First-principles data

According to ωB97M-V/SMD//B3LYP-D4, the second transition state in the aqueous cleavage of the Ge-Si bond of GeH2(SiH3)-SiH3 (a cluster model of SiGe) by F⁻ (4 further explicit waters, etchant at 1 mol/L, direct path with no adduct; at this point: Ge-F breaks and H transfer) has an intrinsic atomic orbital (IAO) charge on the Ge center of 0.66 e and a q<sub>IAO</sub>(leaving Si) of -0.03 e. At the ωB97M-V/SMD//B3LYP-D4 level, the third intermediate in the aqueous oxidation of the Ge-Si bond of Ge(OH)3-SiH3 (a cluster model of SiGe) by H2O2 with F⁻ (3 further explicit waters, etchant at 1 mol/L, its parts already together, multistep oxidation; at this point: with the bond broken and nothing in its place) shows an intrinsic atomic orbital (IAO) charge on the Ge center of 0.85 e and a q<sub>IAO</sub>(leaving Si) of 1.07 e. According to ωB97M-V/SMD//B3LYP-D4, the second intermediate in the aqueous cleavage of the Ge-Si bond of GeH3-SiH3 (a cluster model of SiGe) by F⁻ with NH4⁺ (3 further explicit waters, etchant at 1 mol/L, its parts already together, direct path with no adduct; at this point: with the bond broken and a new group on the center) has an intrinsic atomic orbital (IAO) charge on the Ge center of 0.84 e and a q<sub>IAO</sub>(leaving Si) of -0.28 e.